When an N atom (in C6H18N3Sn; bonded to 2 C and Sn, and to Ir of the surface; one of 2 alike) of reacted Sn(NMe2)4 (split into C6H18N3Sn (on Ir) and C2H6N (on Ir)) on bare Ir(111) (coverage 0.98 per nm²) is calculated with r2SCAN ΔSCF on r2SCAN+rVV10 geometries (remark: its lab check passed, but had no case like this; other products may be lower), the core-level N 1s binding energy (from the Fermi level, calibrated to one measured line) is 398.54 eV.
We ran PBEsol at r2SCAN's lattice on B on Si's site next to C on Si's site in α-quartz SiO2 in P3221 (charge 0, C1 symmetry, local vibrational mode: the 3rd highest of 6) (remark: its lab check passed, but had no case like this) and found that its harmonic wavenumber is 1330 cm-1.
When an O vacancy in amorphous Ga-Zn oxide (Ga:Zn = 1:1) (Fermi level at the conduction band minimum, against ½O2) is calculated with HSE06 (remark: a learned potential made the glass; not checked against measurements), the standard deviation over sites of the formation energy (charge +2) is 0.90 eV and the standard deviation over sites of the formation energy (charge 0) is 0.35 eV.
We ran r²SCAN on the coherent twin boundary on (10-12) in Be in P63/mmc (remark: not checked against measurements) and found that its fault energy is 718 mJ/m².
When interstitial O atom in the vicinity of the a-HfO₂/a-SiO₂ interface (2.2 Å into the amorphous SiO2 from interface 2, bonded to 1 O + 1 Si at charge 0, bonded to 1 Hf + 1 Si at charge -2, Fermi level at the VBM of amorphous HfO2, against O2 molecules) is calculated with HISS (remark: one site in one model; includes a wider rearrangement of the stack; the defect moves or rebonds away from this site; not converged with the cell's size; not checked against measurements), the formation energy (charge -1) is 3.51 eV.
When interstitial H in amorphous In-Ga-Zn oxide (In:Ga:Zn = 3:1:1) (mean over sites, Fermi level at the conduction band minimum, against ½H2) is calculated with HISS (remark: a learned potential made the glass; not checked against measurements), the formation energy (charge +1) is -0.65 eV and the formation energy (charge -1, counting only the hydride at -1) is 0.96 eV.
When AlN (wurtzite), Zn content 8.33% and Si content 8.33% of cation sites (fully relaxed, one Al₄₀Zn₄Si₄N₄₈ SQS, uniform switching through the layered hexagonal (P6_3/mmc) structure) is calculated with r2SCAN+rVV10, the volume per cation site (at the transition state) is 19.57 Å³, the c/a ratio (at the transition state) is 1.290 and the calculated band gap (at the transition state) is 3.56 eV.
We ran ωB97M-V//PBE0-D3(BJ) on gaseous PbF (remark: spin-orbit coupling is treated only roughly) and found that its ground-state spin multiplicity is 2.
We ran r2SCAN+rVV10 on the etch step (*Si)2(*SiF)Si• + PF5(g) → (*Si)2(*SiF)SiF + PF4(g) (the dangling bond taking F from PF5) on Si(100)-(2×1):F with one F on each dimer atom (1.18 nm² supercell) (remark: its electronic state is in doubt) and found that its Si-F distance at the transition state (a bond that the reaction forms) is 1.75 Å, its F-P distance at the transition state (a bond that the reaction breaks) is 2.14 Å and its lower bound on the transition state's imaginary frequency is 76 cm-1.
We ran LAK on B2 ScRu in Pm-3m (remark: not checked against measurements) and found that its Fermi surface area summed over both spins is 45.6 Å⁻², its mean Fermi velocity is 7.83 ×10⁵ m/s and its density of states at the Fermi level is 0.667 states/(eV atom).
When the reaction C4H9S* + H2O → BuSH + OH* at a full inhibitor layer of butanethiol (bound by BuSH + OH* → C4H9S* + H2O; 3.0 per nm²) on hydroxylated m-ZrO₂(-111) with 4.5 bridging OH/nm² (surface cell area 1.33 nm²) is calculated with ωB97M-V//r2SCAN+rVV10 (remark: r2SCAN+rVV10 missed its lab check on layers' densities and losses), the activation barrier (from the adsorbed state) is 0.74 eV, the transition-state energy (relative to the separated reactants) is -0.19 eV, the reaction energy (from the separated reactants to the adsorbed products) is -0.48 eV, the reaction energy (from the separated reactants to the separated products) is 0.60 eV and the desorption energy of the gaseous product is 1.08 eV.
We ran rev-vdW-DF2 on loss of one F atom from adsorbed SiCl₂F to the surface, forming SiCl₂* and F*, on Si-terminated MoSi₂(112) in the tetragonal phase (remark: not checked against measurements) and found that its reaction energy (each species adsorbed separately) is -0.20 eV.
We ran r2SCAN+rVV10 on polar orthorhombic (Pca21) Hf₀.₅Zr₀.₅O₂ with La on 6.25% of the cation sites and compensating vacancies on 1.56% of the O sites ((111) film, -2% biaxial strain, Hf₁₅Zr₁₅La₂O₆₃ SQS cell, homogeneous polarization switching via Pbcm with O crossing the cation planes) (remark: not checked against measurements) and found that its switching barrier is 123.7 meV per formula unit, its energy of the reversed state relative to the start, with the dopants left in place is 10.7 meV per formula unit, its spontaneous polarization (half the charge switched along c) is 63.1 μC/cm² and its spontaneous polarization (normal to the film) is 37.6 μC/cm².
When N₂O on fluorinated wurtzite ZnO(10-10) with 11.9 F/nm² (undissociated, 0.75 molecules/nm²) is calculated with r2SCAN+rVV10 (remark: the surface is metastable, as it has a lower form), the shortest nonbonded distance from adsorbate O to surface Zn is 2.66 Å, the largest change in N-O bond length on adsorption is 0.009 Å and the largest change in N-N bond length on adsorption is -0.006 Å.
We ran HSE06 on r2SCAN+rVV10 geometries on LaScO₃ perovskite ((001) epilayer with -2% biaxial strain, sp. gr. P21/m) (remark: not checked against measurements) and found that its calculated band gap is 5.87 eV.
When polar orthorhombic (space group No. 29) ZrO₂ co-substituted with Gd (6.25% of cation sites) and Si (3.12% of cation sites) plus compensating O-site vacancies (1.56% of O sites) (zero stress, single Zr₂₉Gd₂SiO₆₃ SQS, single domain, axis 1 ∥ long axis, axis 3 ∥ P (fluorite reference)) is calculated with HSE06 (remark: not checked against measurements), the elastic constant C44 is 71 GPa, the elastic constant C55 is 58 GPa and the elastic constant C66 is 97 GPa.
When the reaction Ru(tmm)(CO)3 → C7H5O3Ru* + H* (by C-H scission; Ru(tmm)(CO)3 = tricarbonyl(trimethylenemethane)ruthenium) at a full inhibitor layer of butanethiol (bound by BuSH → C4H9* + S* + ½ H2; 2.7 per nm²) on clean W(110) (surface cell area 1.48 nm²) is calculated with r2SCAN+rVV10 (remark: not checked against measurements; the inhibitors move aside, over an unknown barrier), the reaction energy (from the separated reactants to the adsorbed products) is -0.31 eV.
We ran r²SCAN on Ti at the Σ5 (210)/[001] symmetric tilt GB in body-centred cubic Mo (Γ = 1/0.89 atoms/nm²) (remark: only its sign was checked against measurements) and found that its Rice-Wang change in the work of separation per solute atom (negative if embrittling) (solute at its most stable site on either fracture surface) is -0.28 eV and its change in the work of separation per area (solute at its most stable site on either fracture surface) is -0.05 J/m².
We ran HSE06 on a complex of a vacancy on the O sublattice and an Al dopant on a Zn site (V_{O}–Al_{Zn}) in ZnGaInO₄ in P2/m (ordered-cation cell, O site, neighbours 3 In + 1 Zn, d_avg = 2.12 Å, M = 1 μB (q = +2), M = 0 μB (q = +1), metastable at q = +1) (remark: one charge is never the lowest (negative U); the pair isn't bound at some charges) and found that its mass-weighted displacement ΔQ between the charge states (+2/+1) is 3.60 amu^½ Å and its largest displacement of an atom between the charge states (+2/+1) is 0.19 Å.
We ran r2SCAN+rVV10 on rev-vdW-DF2 geometries on an ordered monolayer of the silanetriol C18H40O3Si (O-H* + R-Si(OH)3 → O-Si(OH)2R* + H2O, R = octadecyl) on hydroxylated α-Al2O3(0001), with 15.3 bridging OH per nm² (remark: this kind of calculation missed its lab check; the silanes aren't cross-linked) and found that its packing density with the lowest energy per molecule (out of 3.41 and 5.11) is 3.41 molecules/nm².
We ran r²SCAN on an O atom (neighbours Zn at 1.92 Å (which has 3 O), Zn at 1.97 Å (4 O), Zn at 2.13 Å (4 O), Zn at 2.18 Å (5 O); 2.4 Å from the defect) at an O vacancy (charge +1; the missing O was bonded to 1 Ga and 2 Zn; nearest metals Ga at 1.8 Å, Zn at 1.8 Å, Zn at 1.8 Å, Zn at 3.1 Å and Zn at 3.4 Å) in amorphous gallium-zinc oxide (1:5 Ga:Zn) (remark: a learned potential made the glass; this form is never the stable one in HSE06) and found that its net s spin on the atom (in its PAW sphere) is 0.005 electrons and its net p spin on the atom (in its PAW sphere) is 0.053 electrons.
When a shorted capacitor of polar (Pca21) HfO2 (001) between Mo(110) electrodes (6 cation planes thick, bcc Mo strained to fit the film, abrupt single-domain model, polarization counted from cubic fluorite) is calculated with r2SCAN+rVV10 (remark: not checked against measurements; the film is so thin that its interfaces distort its middle), the out-of-plane polarization in the film's middle as a share of the bulk's is 106 %.
When H₂O₂/hydroxylated bixbyite Y₂O₃(111), bridging OH density 3.1 nm⁻² (undissociated, 0.52 molecules/nm²) is calculated with rev-vdW-DF2//r2SCAN+rVV10 (remark: not checked against measurements; at best metastable, as a reacted form is lower in r2SCAN+rVV10; a bond of the surface opens), the adsorption energy (negative if bound) is -1.38 eV.
When the reaction Hf-O + CH3OH → Hf-OCH3 + H-O of one molecule with one Hf-O bond in amorphous HfO2 (at one 2.17 Å bond picked as typical, with the attacked Hf bonded to 7 O, and the leaving O to 4 Hf at angles of 101°, 106° and 130° to the bond) is calculated with r2SCAN on r2SCAN+rVV10 geometries (remark: barely checked against measurements; a learned potential made the glass; other bonds change too; probably about 0.2 eV too low, to judge by coupled cluster on molecules; the search is unsure in glasses with a metal; the attacked bond doesn't fully break; a higher saddle may lie on the way), the activation barrier (from the molecule's lowest state beside the bond) is 1.04 eV.